Computed values

When a Ga atom (bonded to 5 O; to 4 O without the defect; 2.53 Å from the defect) (the higher in coupling of 2 such) at interstitial H (charge -1; as a hydroxyl; nearest metals Ga at 2.5 Å, Ga at 2.5 Å, Ga at 2.8 Å, Ga at 2.9 Å and In at 3.0 Å) in amorphous InGaZnO4 is calculated with HSE06 on r²SCAN geometries (remark: such values missed their lab check; a learned potential made the glass; metals trap two of the electrons, and in HSE06 such forms are almost never as stable as charge +1; includes a lasting rearrangement of the glass), the NQCC C_Q for Ga-71 is 16.2 MHz.